Computed values

Task: estimate the r2SCAN result for the N-C pair (N_C–C_Si) in 4H-SiC (polytype 4H, total charge Q = 0, local symmetry Cs).
Answer: average distance between the defect C atom and 3 neighboring C atoms 1.575 Å, average distance between the defect N atom and 3 neighboring Si atoms 1.771 Å and net spin magnetic moment 1 μ_B